First-principles data

trigonal TiSi₄TaC₆ (P3m1, no. 156), +2.4% (101̄0) biaxial strain by GGA-PBEsol → strain energy 17.38 meV per atom, average in-plane stress (σxx + σyy)/2 (tensile > 0) 9.934 GPa
monoclinic LiC₂O₂ (C2/m, no. 12), -1% (010) biaxial strain by mBEEF → strain energy 0.990 meV per atom, average in-plane stress (σxx + σyy)/2 (tensile > 0) -1.058 GPa
monoclinic Ag₂SnPbBr₆ (Cm, no. 8), +1% (001) biaxial strain by LDA → strain energy 0.551 meV per atom, average in-plane stress (σxx + σyy)/2 (tensile > 0) 0.269 GPa
TiAl3-type TaPd₃, +1.5% (001) biaxial strain by EAM (force field) → strain energy 3.143 meV per atom, average in-plane stress (σxx + σyy)/2 (tensile > 0) 1.859 GPa
B19 TiAu martensite, -1% (100) biaxial strain by EAM (force field) → strain energy 2.027 meV per atom, average in-plane stress (σxx + σyy)/2 (tensile > 0) -1.901 GPa
monoclinic Na₂YBiTe₃Se (Pm, no. 6), -1% (010) biaxial strain by GGA-PBEsol → strain energy 1.220 meV per atom, average in-plane stress (σxx + σyy)/2 (tensile > 0) -0.660 GPa
monoclinic RbKCaSnO₄ (P2/m, no. 10), (001) in-plane biaxial strain of +3%, no out-of-plane cell relaxation by r2SCAN+rVV10+SOC → strain energy 18.88 meV per atom, average in-plane stress (σxx + σyy)/2 (tensile > 0) 6.232 GPa
MgAlIn2 (I-4m2), +1.5% biaxial strain in the (001) plane by GGA-PBEsol (remark: doubtful) → strain energy 2.071 meV per atom
tetragonal Ba₂HfS₂Se₂ (I4/mmm, no. 139), +2.4% (001) biaxial strain by rVV10+SOC → strain energy 13.13 meV per atom, average in-plane stress (σxx + σyy)/2 (tensile > 0) 2.826 GPa
CdZnSeTe (R3m), -0.8% biaxial strain in the (10-10) plane by r²SCAN → strain energy 1.103 meV per atom, average in-plane stress (σxx + σyy)/2 (tensile > 0) -0.674 GPa
delafossite ScCuO₂ (R3̄m, no. 166), -1.6% strain applied along the [11̄00] axis by r2SCAN+D3(BJ)-ATM → strain energy 1.927 meV per atom, stress along the uniaxial loading direction (positive for tension) -3.056 GPa
tetragonal BaAg₂SiSe₄ (I4̄2m, no. 121), (001) in-plane biaxial strain of +1.5%, no out-of-plane cell relaxation by MS-B86bl → strain energy 3.834 meV per atom, average in-plane stress (σxx + σyy)/2 (tensile > 0) 1.510 GPa